DFT results

With DD-PBE0 on HSE06 geometries, we obtain for Na on In's site in bixbyite In2O3 (space group Ia-3) (charge -1, spin 1/2, on the In site with 6 O at a mean 2.18 Å, about C1 symmetry, nucleus: In with 6 O at 2.15 to 2.22 Å, 4.54 Å from the atom with the most spin) (remark: this charge is never the stable one; the isotropic part lacks core polarization) an A_iso(¹¹⁵In) of -29.9 MHz and an axial component of the ¹¹⁵In hyperfine tensor, (A∥ − a_iso)/2 of 1.24 MHz.

Calculations on the reaction Al(CH3)Cl2* → AlCl2* + CH3* on Al/Co-terminated CoAl(110) with RPBE//rev-vdW-DF2 yield an activation energy (Ea) relative to the adsorbed reactant state of 0.63 eV and a transition-state energy referenced to the vapour-phase reactant of -0.15 eV.

Calculations on Ge-substituted wurtzite Al0.67Sc0.33N (cation-site fraction 18.8%) with compensating cation vacancies (cation-site fraction 6.25%) (zero external stress, random alloy modelled by one Al20Sc16Ge9N48 SQS) with HSE06 hybrid DFT (remark: this method missed its lab check) yield a computed bandgap energy (counting any defect levels) of 3.39 eV.

Calculations on a gain peak (mostly the umbrella of CH3 bonded to Si; the higher in wavenumber of 2 such) in the infrared difference spectrum (after less before, reacting groups only, field normal to the surface, 20 cm-1 line width) of the step O-H* + SiMe3Cl → O-SiMe3* + HCl on hydroxylated α-Al2O3(0001), with 15.3 bridging OH per nm² (1.4 nm² cell) with r2SCAN+rVV10 (remark: not checked against measurements; the product may have lower forms) yield a gain in integrated IR intensity per cell, taken as that of one line of matching height of 26 km/mol.

Calculations on the reaction O-H* + O-W(NtBu)2(NMe2)* → (O)2W(NtBu)2* + HNMe2 (later ligand exchange; following O-H* + W(NtBu)2(NMe2)2 → O-W(NtBu)2(NMe2)* + HNMe2; the grafted W is bonded to one O of the surface) on amorphous SiO2 with a surface OH concentration of 4.1 per nm² (periodic surface cell, 1.45 nm²) with HSE06-D3(BJ)//r2SCAN+rVV10 (remark: r2SCAN+rVV10 missed its lab check on barriers; may be largely strain; one patch of a glass that a learned potential made) yield an Ea of 0.70 eV, a reverse reaction barrier relative to the adsorbed product state of 0.66 eV and an Ea,overall incl. desorption (largest energy increase from any state to a later one) of 0.75 eV.

Calculations on cyclo[C(CHC)CCCHCHCH]* → CCHCHCHC(C)CHC* on Ru(10-11) with RPBE//rev-vdW-DF2 (remark: the barrier may be far too high, as the path may not begin at the reactant's lowest pose) yield an activation energy (Ea) relative to the adsorbed reactant state of 0.73 eV.

Calculations on the asymmetric 77° grain boundary (3 -1 0)/(1 1 0) in δ-Ni2Si with r2SCAN meta-GGA (remark: not checked against measurements; may depend on the cell's size) yield a grain boundary energy per unit area of 0.99 J/m².

Calculations on an O atom (bonded to 1 In, 1 Ga and 1 Zn; 3.89 Å from the defect) at interstitial H (charge -1; as a hydroxyl; nearest metals Zn at 2.4 Å, Zn at 2.5 Å, Zn at 2.6 Å, In at 3.3 Å and Ga at 3.4 Å) in a-InGaZnO4 at a low density of 5.53 g/cm³ with LAK on r2SCAN geometries (remark: such values missed their lab check; a learned potential made the glass; it may ionize in a larger cell; metals trap two of the electrons, and in HSE06 such forms are almost never as stable as charge +1; includes a lasting rearrangement of the glass; the sign means little, as η is near 1) yield a ¹⁷O quadrupolar coupling constant C_Q of -4.91 MHz.